DFT results

barium cuprate (space group No. 11); DFT (PBEsol); volume: 16.1 Å³/atom
W3Si4 (100) surface (space group No. 139), film thickness 4.8 Å; DFT (PBEsol); surface energy: 3.07 J/m2
Cu2SiS3 (space group No. 36); PBEsol+U; theoretical widest gap near the Fermi level: 1.643 eV; theoretical gap between filled and empty levels: 1.643 eV; vs lab value: Cu2SiS3 (phase not stated): band gap = 2.56 eV
CaNiIn2 (space group No. 63); MACE-MPA-0 (machine-learned potential); energy of formation: -0.38 eV/atom
LaCo2BP (space group I4mm), neutral P vacancy, 25-atom cell, from the pure elements; r2SCAN+rVV10; defect formation energy: 3.89 eV
Hf4Mn (space group No. 87), Ti atom occupying a Hf lattice site (TiHf), 1/20 substitution; DFT-LDA; density of states within about 0.4 eV of the Fermi level: 1.052 states/eV per atom
ZrTiAs (space group I4/mmm), (100) surface, 3.7 Å film; r2SCAN meta-GGA; mean distance to the nearest neighbour: 2.681 Å; distance between the film's outermost nuclei: 2.355 Å; shortest distance between two atoms: 2.650 Å
LaZr2NbO8 (space group I-4), neutral Li interstitial, 24-atom cell; DFT (PBEsol); net spin moment of the cell: 1 μB; largest spin moment on one atom: 0.254 μB
Pt2Ni3CuAl6 (space group Cm), Ag substituting for Pt (next to 8 Al, 1 Cu, 4 Ni and 1 Pt), 1 in 6; r2SCAN+SOC; density of states within about 0.4 eV of the Fermi level: 0.288 states/eV per atom
Ta2NbN3 (space group No. 38); DFT-LDA (remark: doubtful: the average over energy may be far from the value at the Fermi level itself, and can even change the other way); density of states within about 0.4 eV of the Fermi level: 0.113 states/eV per atom
Zr2AuB2 (space group No. 65); PET-MAD-S 1.6 (machine-learned potential); shear modulus (Hill average): 91.79 GPa; Young's modulus (Hill average): 229.1 GPa; Poisson's ratio (Hill average): 0.248; longitudinal speed of sound in a polycrystal: 5.398 km/s; transverse speed of sound in a polycrystal: 3.125 km/s; elastic Debye temperature: 426.7 K
MoPt6Ni5, (001) film, thickness ≈ 11 Å, indexed as {110} in the underlying tetragonal cell, Co substituted for the outermost Ni; optPBE-vdW; density of states within about 0.2 eV of the Fermi level: 1.198 states/eV per atom; spin polarisation near the Fermi level: -45.87 %; largest spin moment on one atom: 1.829 μB
Ca3TaNb3N8 (space group R-3m); DFT (PBEsol); energy of formation: -1.26 eV/atom
carbon (space group No. 191), neutral H interstitial (H_i), 72-atom cell, chemical potentials of the pure elements; TM (remark: doubtful: it includes the strain energy of another functional's geometry); defect formation energy: 2.64 eV
FeCoPt2 (110) surface (space group No. 47), film thickness 8.7 Å; DFT (PBEsol); density of states within about 0.2 eV of the Fermi level: 0.990 states/eV per atom; spin polarisation near the Fermi level: -57.64 %; largest spin moment on one atom: 3.013 μB
MoIr2Co (space group No. 40); r2SCAN meta-GGA; volume: 13.5 Å³/atom
Ca2Zn4GeSi3 (space group No. 115), neutral missing Ca atom (VCa), 30-atom cell, chemical potentials of the pure elements; HSE06 hybrid DFT (remark: doubtful: it includes the strain energy of another functional's geometry); defect formation energy: 2.78 eV
DyCu4Al8 (space group No. 12), Pd atom occupying a Cu lattice site (PdCu), 1/8 substitution; SOGGA (remark: doubtful: it includes the strain energy of another functional's geometry); substitution energy: -1.54 eV
Cs4RbCuSb2 (space group R-3m), neutral Cu-on-Sb antisite, 32-atom cell; optB88-vdW (remark: doubtful: the moment doesn't fit the electron count, so bands are partly filled on this k-mesh); theoretical widest gap near the Fermi level: 0.398 eV; theoretical gap between filled and empty levels: 0.000 eV
H2CuSe2O6 (space group No. 14), Al atom occupying a Cu lattice site (AlCu), 1/4 substitution; DFT (PBEsol) (remark: not the ground state); net spin moment of the cell: 2 μB; largest spin moment on one atom: 0.480 μB
HfZrTi2S8 (space group No. 12), sheet, layer count 1; DFT-LDA; theoretical band gap: 0.29 eV
Ag3Cu7 (space group No. 166); PET-OMAD-S (machine-learned potential); shear modulus (Hill average): 44.86 GPa; Young's modulus (Hill average): 121.5 GPa; elastic constant C11: 220.9 GPa; elastic constant C12: 114.3 GPa; elastic constant C13: 89.55 GPa; elastic constant C33: 224.8 GPa
Ga5AlP5Sb (space group No. 25), neutral Ga antisite on the P site (GaP) (site 2 of 5), 24-atom cell, chemical potentials of the pure elements; r2SCAN meta-GGA; defect formation energy: 2.64 eV
Ba2MgSn6 (11-20) surface (space group No. 164), film thickness 13.9 Å; vdW-DF; work function: 3.58 eV